Calculated properties

Crystal; Space group; Case; Functional; Remark; ΔEf [eV]
monoclinic Sc4GeS2; No. 11; neutral scandium on the germanium site (Sc_Ge), relative to the pure elements, supercell of 28 atoms; DFT-HSE06; doubtful: it includes the strain energy of another functional's geometry; 3.60
triclinic Zn2CaSrAs3; No. 2; neutral zinc on the arsenic site (Zn_As) (7-fold site), relative to the pure elements, supercell of 28 atoms; DFT-HSE06; doubtful: it includes the strain energy of another functional's geometry; 2.98
orthorhombic ZrTiCuS4; No. 74; neutral titanium vacancy (V_Ti), relative to the pure elements, supercell of 28 atoms; DFT-PBEsol; -; 4.25
trigonal Zn4Pd2Pt3; No. 164; neutral zinc vacancy (V_Zn) (next to 3 Pd, 4 Pt and 1 Zn), relative to the pure elements, supercell of 36 atoms; r²SCAN+SOC; -; 1.77
rhombohedral BiAuPd4Mg2; No. 166; neutral gold vacancy (V_Au), relative to the pure elements, supercell of 32 atoms; DFT-r2SCAN; -; 1.69
Ga5AlN6; Pm; neutral Ga vacancy (site 1 of 5), 24-atom cell, from the pure elements; DFT-PBEsol; -; 7.43
Cs2Al2P2S; C2/m; neutral S vacancy, 35-atom cell, from the pure elements; AM05; doubtful: it includes the strain energy of another functional's geometry; 3.33
tetragonal In4Pd2Rh; No. 139; neutral rhodium vacancy (V_Rh), relative to the pure elements, supercell of 28 atoms; PET-OMat-S (machine-learned potential); -; 0.75
monoclinic Zr7CN6; No. 12; neutral zirconium vacancy (V_Zr) (site 1 of 4), relative to the pure elements, supercell of 42 atoms; GAM; doubtful: it includes the strain energy of another functional's geometry; 2.28
tetragonal MoNb14Ta; No. 123; neutral niobium vacancy (V_Nb) (site 5 of 5), relative to the pure elements, supercell of 32 atoms; DFT-HSE06; doubtful: it includes the strain energy of another functional's geometry; 2.97
monoclinic SnPb5Se3Te3; No. 8; neutral tin on the tellurium site (Sn_Te) (site 1 of 3), relative to the pure elements, supercell of 36 atoms; MACE-MPA-0 (machine-learned potential); -; 1.58
Al3NP2; P3m1; neutral P vacancy (site 1 of 4), 48-atom cell, from the pure elements; DFT (LDA); doubtful: it includes the strain energy of another functional's geometry; 2.73
Sc3RuCo2Ga3; P31m; neutral Ga-on-Co antisite, 27-atom cell, from the pure elements; SOGGA; doubtful: it includes the strain energy of another functional's geometry; -0.99
tetragonal RuSc2MgC; No. 123; neutral magnesium self-interstitial (Mg_i), relative to the pure elements, supercell of 30 atoms; DFT-r2SCAN; -; 6.12
cubic Al2ScLa; No. 225; neutral lanthanum on the aluminum site (La_Al), relative to the pure elements, supercell of 64 atoms; DFT-r2SCAN; -; 1.32
hexagonal MoWS4; No. 187; neutral sulfur on the tungsten site (S_W), relative to the pure elements, supercell of 24 atoms; r²SCAN+D3(BJ); -; 6.14
rhombohedral NiBaSe2O8; No. 148; neutral oxygen vacancy (V_O) (3-fold site), relative to the pure elements, supercell of 36 atoms; r²SCAN+rVV10; -; 1.26
monoclinic AgAu6Zr; No. 12; neutral zirconium vacancy (V_Zr), relative to the pure elements, supercell of 32 atoms; PET-MAD-S 1.6 (machine-learned potential); -; 2.66
trigonal Al8Hf3Sc; No. 156; neutral aluminum vacancy (V_Al) (site 2 of 4), relative to the pure elements, supercell of 36 atoms; DFT-PBEsol; -; 2.07
monoclinic Zn5Cu6Ge; No. 10; neutral nitrogen interstitial defect (N_i), relative to the pure elements, supercell of 24 atoms; DFT-PBEsol; -; 2.06
tetragonal InIr2Sc; No. 123; neutral indium vacancy (V_In), relative to the pure elements, supercell of 32 atoms; DFT-HSE06; doubtful: it includes the strain energy of another functional's geometry; 3.91
hexagonal InZr3N2; No. 194; neutral zirconium vacancy (V_Zr) (3-fold site), relative to the pure elements, supercell of 36 atoms; DFT-PBEsol; -; 2.86
tetragonal Lu2Si2O7; No. 92; neutral oxygen vacancy (V_O) (site 4 of 4), relative to the pure elements, supercell of 44 atoms; DFT-PBEsol; -; 5.69
Pt2CuZn; R-3m; neutral Zn vacancy, 36-atom cell, from the pure elements; DFT-r2SCAN; doubtful; 0.92
orthorhombic PtLa; No. 63; neutral platinum vacancy (V_Pt), in the lanthanum-rich limit, using a cell of 24 atoms; PET-MAD-S 1.6 (machine-learned potential); -; -0.10
trigonal AuTi6As2; No. 157; neutral titanium on the arsenic site (Ti_As), relative to the pure elements, supercell of 27 atoms; r²SCAN+SOC; doubtful: it includes the strain energy of another functional's geometry; 3.88
triclinic Al3Au8La3; No. 2; neutral aluminum vacancy (V_Al) (5-fold site), relative to the pure elements, supercell of 28 atoms; DFT-PBEsol; -; 1.82
Ge4Si; I41/amd; neutral Ge-on-Si antisite, 50-atom cell, Si-rich; WC; doubtful: it includes the strain energy of another functional's geometry; -0.03
orthorhombic AlGaCuHf; No. 47; neutral copper on the aluminum site (Cu_Al), relative to the pure elements, supercell of 32 atoms; MACE-MPA-0 (machine-learned potential); -; 0.58
orthorhombic CuLaBaS2Se; No. 63; neutral sulfur self-interstitial (S_i), relative to the pure elements, supercell of 36 atoms; PET-OMat-S (machine-learned potential); -; 0.59
Cd5HgS3Se3; Cm; neutral S interstitial, 36-atom cell, from the pure elements; DFT-PBEsol; -; 1.12
monoclinic NiPt4Ti5Ge5; No. 8; neutral nickel on the germanium site (Ni_Ge) (site 1 of 5), relative to the pure elements, supercell of 45 atoms; DFT-HSE06; doubtful: it includes the strain energy of another functional's geometry; 3.83